First-principles data

With DFT (PBEsol), we obtain for MgScCuAg3 in R3m a density of states within about 0.4 eV of the Fermi level of 0.538 states/eV per atom, a shear modulus (Hill average) of 41.10 GPa, a Young's modulus (Hill average) of 108.4 GPa, a highest zone-centre vibration of the computed cell of 278.3 cm⁻¹, an energy of mixing from MgScCu4 and MgScAg4 in the F-43m structure of 21.77 meV/atom and a Poisson's ratio (Hill average) of 0.319.
Calculations on CaLaPd₂As₂ in C2/m with r2SCAN meta-GGA yield a density of states within about 0.4 eV of the Fermi level of 0.320 states/eV per atom and a highest zone-centre vibration of the computed cell of 229.8 cm⁻¹.
Calculations on Ru₂Rh₄In₅Ga in I4mm (under uniaxial strain of +2% in the [110] direction) with HSE06 hybrid DFT yield a density of states within about 0.4 eV of the Fermi level of 0.228 states/eV per atom, an energy relative to the unstrained cell of 3.352 meV/atom and a uniaxial stress, positive in tension of 3.438 GPa.
Calculations on ScPdCu₄ in F4̄3m with HSE06 hybrid DFT yield a density of states within about 0.4 eV of the Fermi level of 0.469 states/eV per atom and a highest zone-centre vibration of the computed cell of 322.7 cm⁻¹.
With r2SCAN meta-GGA, we obtain for Cd₃Ag in Cmmm a density of states within about 0.4 eV of the Fermi level of 0.303 states/eV per atom and a highest zone-centre vibration of the computed cell of 153.7 cm⁻¹.
With HSE06 hybrid DFT, we obtain for CaZn₂Ga₂ in Fmmm a density of states within about 0.4 eV of the Fermi level of 0.303 states/eV per atom and a highest zone-centre vibration of the computed cell of 232.1 cm⁻¹.
With vdW-DF-cx, we obtain for beta-YAl3 in R-3m a density of states within about 0.4 eV of the Fermi level of 0.344 states/eV per atom and an energy relative to the P63/mmc structure of -3.75 meV/atom.
With r2SCAN+SOC, we obtain for SrZnPd₄ in Cmmm a density of states within about 0.4 eV of the Fermi level of 0.458 states/eV per atom.
Calculations on CdPtAgAu₅ in Immm with TM yield a density of states within about 0.4 eV of the Fermi level of 0.319 states/eV per atom.
Calculations on Mg₂La₂Ag₂Si₃Ge in C2 with HISS+SOC yield a density of states within about 0.4 eV of the Fermi level of 0.310 states/eV per atom and an energy of mixing from MgLaAgSi2 and MgLaAgGe2 in the I-4m2 structure of 1.530 meV/atom.
Calculations on V₅WN₆ in P6̄2m with revTPSS yield a density of states within about 0.4 eV of the Fermi level of 0.243 states/eV per atom.
With r2SCAN meta-GGA, we obtain for La3Y3Bi3Te2Se in Cm a density of states within about 0.4 eV of the Fermi level of 0.469 states/eV per atom.
Calculations on SnTaGe2 in P3m1 with HSE06 hybrid DFT yield a density of states within about 0.4 eV of the Fermi level of 0.350 states/eV per atom.
With DFT (PBEsol), we obtain for Na2LiFe3O6 in C2/m a density of states within about 0.4 eV of the Fermi level of 0.602 states/eV per atom, a spin polarisation near the Fermi level of -79.26 % and a largest spin moment on one atom of 2.614 μB.
With OFR2, we obtain for Hf₂ZrTiN₂ in Amm2 a density of states within about 0.4 eV of the Fermi level of 0.458 states/eV per atom.
With r2SCAN meta-GGA, we obtain for Sc₃CoPt₂ in P4/mmm a density of states within about 0.4 eV of the Fermi level of 0.437 states/eV per atom, a spin polarisation near the Fermi level of 24.82 % and a largest spin moment on one atom of 1.462 μB.